Calculated properties

- Co4Ga3Sn (R-3m), Sb substituting for Sn, 1 in 4: DFT-LDA (remark: doubtful) net μ_spin per cell 6.302 μ_B
- trigonal ordered Cd₀.₂₅Zn₀.₇₅Se₀.₅Te₀.₅(112̄0) surface (P3m1, No. 156), 8.4 Å thick: rMS-RPBEl conduction band minimum below the vacuum level 3.5 eV
- NiCuAl (I4mm), (110) surface, 8.2 Å film: DFT-LDA (remark: doubtful: it includes the strain energy of another functional's geometry) surface energy γ 2.0 J/m^2
- hexagonal V₃S₄ (P6₃/m, No. 176), nitrogen substitutional on sulfur (N_{S}) (4-fold site), substituted fraction x = 1/16: DFT (PBEsol) substitution energy 1.2 eV
- orthorhombic Ca₂PdCuAl₄ (Amm2, No. 38), neutral palladium vacancy (V_{Pd}), 32-atom supercell: r2SCAN meta-GGA mean density of states in a window of roughly ±0.4 eV centred on EF 0.369 states/eV per atom
- rhombohedral CaMgAu₄In₂(112̄0) surface (R3̄m, No. 166), 9.5 Å thick: HSE06 hybrid DFT calculated band gap 0.0 eV
- tetragonal Ca₃La₄(101) surface (I4/mmm, No. 139), 11.1 Å thick: SOGGA (remark: doubtful: it includes the strain energy of another functional's geometry) surface energy γ 0.8 J/m^2
- monoclinic W₃O₈ (P2/c, No. 13), molybdenum substitutional on tungsten (Mo_{W}) (site 1 of 2), substituted fraction x = 1/12: r2SCAN meta-GGA (remark: doubtful: the cells may be in different spin or electronic states, so their differences needn't come from the stated change) substitution energy -1.0 eV
- triclinic HfTi₅Te₁₈ (P1, No. 1): rVV10 calculated density 6.539 g cm⁻³, mean nearest-neighbour (NN) spacing 2.865 Å, a-axis length 7.126 Å, cell parameter along the b axis 9.716 Å, unit-cell parameter c 10.79 Å, Hf–neighbour distance averaged over the 8 closest atoms 3.022 Å
- Zr2NbBi (P4/mmm), (110) surface, 12.9 Å film: HSE06 hybrid DFT calculated band gap 0.0 eV
- spinel SnGe₂N₄: DFT (PBEsol) calculated band gap 1.5 eV
- ScAlO₃ perovskite (Pnma, No. 62), arsenic substitutional on oxygen (As_{O}) (site 1 of 2), substituted fraction x = 1/24: HSE06 hybrid DFT a-axis length 5.204 Å, cell parameter along the b axis 7.572 Å, unit-cell parameter c 4.973 Å, mean dopant–neighbour distance over the 4 closest atoms 2.368 Å, per-atom volume change ΔV/V0 5.914 %